Simulation summary

Tl–Bi pair (neutral atoms, isolated), pair energy minus the sum of the isolated-atom energies, lowest state found; scalar-relativistic PBE0 (remark: not checked against measurements); interaction energy at a separation of 0.45 Å 8596.3 eV; interaction energy at a separation of 0.5 Å 6038.4 eV; interaction energy at a separation of 0.6 Å 3246.9 eV; interaction energy at a separation of 0.7 Å 1875.8 eV; interaction energy at a separation of 0.8 Å 1125.1 eV; interaction energy at a separation of 0.9 Å 697.6 eV
reaction Sc(Me-amd)* → Sc* + Me-amd* on Sc/Si-terminated ScSi(010) (axes c < a < b), Me-amd: N,N'-dimethylacetamidinate; r2SCAN+rVV10//rev-vdW-DF2 (remark: this method puts whole depositions too far uphill; the program warned about an electronic state); ΔE$_r$ (each adsorbed species calculated separately) 1.12 eV
gaseous AsOBr3, name: tribromooxoarsenic; r2SCAN-D4//ωB97X-D3(BJ) (remark: not checked against measurements); IP_vert 10.45 eV; adiabatic ionization potential 10.06 eV; vertical electron affinity EA_v 2.12 eV; adiabatic EA 3.33 eV; vertical detachment energy of the anion 3.93 eV
gas-phase reaction SnCl2(py) → SnCl2 + pyridine, py: pyridine; a collision-limit estimate on ωB97M-V//PBE0-D3(BJ) (remark: not checked against measurements); upper bound on log10(k∞/s⁻¹) at 200 °C 7.4; upper bound on log10(k∞/s⁻¹) at 300 °C 9.3; upper bound on log10(k∞/s⁻¹) at 400 °C 10.6
zinc blende GaAs, antisite Ga on the As sublattice, charge -1, spin 1/2, about C3v symmetry, nucleus: As with 4 Ga at 2.45 Å, 7.96 Å from the atom with the most spin, mean of 3 alike; DFT-HSE06 (remark: rough, as it's sensitive to the k-mesh); ⁷⁵As NQCC -6.18 MHz; η 0.46
TaBr$_2$* → TaBr* + Br* on the Si-terminated TaSi$_2$(10-12) surface; r2SCAN+rVV10//rev-vdW-DF2 (remark: this method puts whole depositions too far uphill); ΔE$_r$ (each adsorbed species calculated separately) -0.19 eV
glassy Si$_2$N$_2$O, reaction Si-O + NH3 → Si-NH2 + H-O of one molecule with one Si-O bond, one bond chosen for a low TS, 1.63 Å long, coordination 3 O + 1 N at the attacked Si and 2 Si at the leaving O, angle at that O 120°; r2SCAN+rVV10 (remark: a learned potential made the glass); calculated band gap at Γ of the host cell before the molecule is added 4.11 eV; calculated zone-center band gap of the supercell with the intact molecule next to the reaction site 4.18 eV
non-crystalline Ga$_2$O$_3$, O atom (bonded to 3 Ga; 3.80 Å from the defect) at interstitial H (charge -1; as a hydroxyl; nearest metals Ga at 2.4 Å, Ga at 2.4 Å, Ga at 2.5 Å, Ga at 2.8 Å and Ga at 3.2 Å); DFT-r2SCAN (remark: not checked against measurements; a learned potential made the glass; metals trap two of the electrons, and in HSE06 such forms are almost never as stable as charge +1; includes a lasting rearrangement of the glass; without the cell's charged background, about 0.2 eV higher per unit of positive charge; with the core hole its sign may differ); initial-state contribution to the O 1s binding energy shift from the average over O atoms in the defect-free film 0.71 eV; initial-state contribution to the O 1s binding energy shift, referenced to the same atom with no defect present 0.36 eV
reaction C5H6* → C5H5* + H* on the Rh(111) surface; rev-vdW-DF2 (remark: not checked against measurements); ΔE$_r$ (each adsorbed species calculated separately) -0.63 eV
formation of neutral [In(SO$_4$)(OH)(H$_2$O)$_4$] and H⁺ from the [In(SO$_4$)(H$_2$O)$_5$]⁺ cation in water, ligand, in any protonation state: sulfate; r2SCAN-D4/SMD//B3LYP-D4 with 12 explicit outer waters (remark: the same calculation in ωB97M-V/SMD missed its lab check; the method's mean absolute error on like measurements is 2.6 log units); acid dissociation constant (pKa) at 25 °C 4.1
Br-covered Ag(100) at a coverage of 6.0 Br atoms/nm², starting from the clean surface, cell area 1.33 nm²; r2SCAN+rVV10 (remark: from a provisional projection); bond-averaged Br-Ag ICOHP for added Br atoms with Ag coordination number 4 -0.76 eV; ICOBI_avg (Br–Ag) for added Br with 4 Br–Ag bonds 0.14
MoN (Pnma), interstitial H, another low site, H next to 1 N, 1.08 Å from the nearest ideal N site; DFT-r2SCAN; QTAIM atomic charge q(H) 0.37 e; H Bader volume 1.5 Å3
polar o-phase (Pca21) HfO$_2$ (010) film with 6 layers of metal ions and vacuum on both sides, c-axis polarization, 3 H$_2$O added to each side of the slab, in-plane cell area 26 Å²; r2SCAN+rVV10 (remark: not checked against measurements; some molecules are loosely bound and turn easily; sensitive to the arrangement of H); ECN of cation layer 1 from the higher-vacuum-level face 6.8; ECN of cation layer 2 from the higher-vacuum-level face 6.8; ECN of cation layer 3 from the higher-vacuum-level face 6.8; ECN of cation layer 4 from the higher-vacuum-level face 6.8; ECN of cation layer 5 from the higher-vacuum-level face 6.8; ECN of cation layer 6 from the higher-vacuum-level face 6.8
Si_2O≡Si dangling bond near the Si(001)/Al$_2$O$_3$ interface, 0.6 Å into the Si from interface 1, the upper (001) face of Si against Al2O3, total charge 0, reaction: Si• + H2 → Si-H + H; DFT-HSE06 (remark: one path at one site in one model; the released atom ends up bonded, not free; may include a change elsewhere in the stack; this method missed its lab check); energy of the initial state with respect to the neutral dangling bond plus free H$_2$ 0.19 eV; E$_{TS}$ relative to neutral DB + H$_2$(g) 1.08 eV; reaction energy from isolated reactants to isolated products 1.10 eV
the gas-phase reaction Zr(SiH3)4 → Zr(SiH3)3 + SiH3; ωB97M-V//PBE0-D3(BJ) (remark: not checked against measurements); bond dissociation energy at 298 K (as an enthalpy) 221.5 kJ mol⁻¹; Gibbs energy change on reaction at 298 K and 1 bar 178 kJ mol⁻¹; Gibbs energy change on reaction at 500 K and 1 bar 146 kJ mol⁻¹; Gibbs energy change on reaction at 700 K and 1 bar 115 kJ mol⁻¹
interstitial F at the metastable form of the coincidence interface of Si-terminated NiSi2(111) with O-terminated α-quartz SiO2(0001), area per solute 0.88 nm², supercell with 7:4 surface cells, rotation angle 19.1°, in-plane strains in SiO$_2$ of 2.4% and 2.4%; DFT-PBEsol (remark: the same calculation in r2SCAN missed its lab check; an idealized interface, with no sites tried inside the SiO2; the partner has distorted; the clean interface may be only metastable; the fracture surfaces are metastable; the conductor would break within itself first; the bare oxygen-rich face may have a lower form); Rice-Wang embrittlement energy per solute atom, signed negative for embrittlers and positive for cohesion enhancers, solute ending up on the NiSi$_2$ fracture surface -0.28 eV
otherwise H-saturated Si(001)(2×1) containing rebonded SB steps, reaction NH3(g) → NH2* + H* (dissociative adsorption) at the two atoms of the upper terrace's last dimer (bare Si and bare Si), surface supercell of 4.73 nm²; HSE06-D3(BJ)//r2SCAN+rVV10 with a ωB97M-V cluster correction (remark: r2SCAN+rVV10 missed its lab check on barriers); E$_a$ from the adsorbed state 0.91 eV; relative energy of the transition state (zero = separated reactants) -0.42 eV; ΔE‡_rev 2.02 eV
atomic I adsorbed on Si-terminated PtSi(011) (axes b < a < c) precovered with 3.8 CH2CHCH2 per nm², 1.58 nm² cell; optB88-vdW//rev-vdW-DF2 (remark: the same calculation in rev-vdW-DF2 missed its lab check on clean surfaces); E$_{ad}$ (negative = bound) -2.64 eV; change in adsorption energy relative to the clean surface (positive = weaker binding) 0.08 eV
reduced-density amorphous InGaZnO$_4$ (ρ = 5.24 g cm⁻³), O atom (neighbours Ga at 1.84 Å (which has 4 O), In at 2.11 Å (5 O), In at 2.12 Å (4 O); 2.98 Å from the defect) at an O vacancy (charge +2; the missing O was bonded to 2 In and 2 Zn; nearest metals Zn at 2.3 Å, In at 2.5 Å, Zn at 3.1 Å, Ga at 3.3 Å and In at 3.3 Å); DFT-r2SCAN (remark: not checked against measurements; a learned potential made the glass; without the cell's charged background, about 0.2 eV higher per unit of positive charge; with the core hole its sign may differ); initial-state contribution to the O 1s binding energy shift from the average over O atoms in the defect-free film 0.78 eV; initial-state contribution to the O 1s binding energy shift, referenced to the same atom with no defect present 0.51 eV
free-standing (110) film of 16 cation layers cut from zinc blende (F-43m) GaN, indexing cell: 4.5 × 4.5 × 4.5 Å, adsorbates: none; r2SCAN+rVV10 (remark: not checked against measurements); effective co-ordination number of cation layer 1, counting inwards from each face and averaging the two 3.0; effective co-ordination number of cation layer 2, counting inwards from each face and averaging the two 4.0; effective co-ordination number of cation layer 3, counting inwards from each face and averaging the two 4.0; effective co-ordination number of cation layer 4, counting inwards from each face and averaging the two 4.0; effective co-ordination number of cation layer 5, counting inwards from each face and averaging the two 4.0; effective co-ordination number of cation layer 6, counting inwards from each face and averaging the two 4.0
the reaction Mo(C6H6)* + O* → Mo* + cyclo[CH(O)CHCHCHCHCH]* on Mo(111); rev-vdW-DF2 (remark: this method missed its lab check; the saddle is only one stage's, and another may be higher; DFT didn't follow the whole path); reaction barrier referenced to the separately adsorbed reactants 1.83 eV
water attack on cluster-modeled SiO$_2$ (Si(OH)$_3$-OSi(OH)$_3$) with Si-O bond rupture in aqueous solution, 3 additional explicit water molecules, pure water, associative pathway, not the lowest one found; ωB97M-V/C-PCM//B3LYP-D4 (remark: this method missed its lab check); Gibbs energy of activation at 25 °C taken as the largest increase from the reactants or any preceding minimum 86.3 kJ mol⁻¹
gas-phase EI fragmentation GeH$_3$ + e⁻ → [GeH$_2$]⁺ (ion–neutral complex) + H + 2e⁻; r2SCAN-D4//ωB97X-D3(BJ) (remark: not checked against measurements); thermodynamic threshold energy at 0 K 11.51 eV
antipolar orthorhombic Pbca HfO$_2$ with 1.56% uncompensated O vacancies on the O sites, Hf$_{32}$O$_{63}$ cell, energetically most favorable orientation of this phase when held to the polar phase's (111) plane at 0% equibiaxial strain; DFT-r2SCAN (remark: not checked against measurements); ΔE vs. polar Pca21 film -15.8 meV per formula unit